DFT results

With DFT-HSE06, we obtain for NiAs-type ScTe [P63/mmc] (-2% biaxial strain in the (11-20) plane) (remark: without LO-TO splitting) a top zone-centre optical mode of 231 cm⁻¹.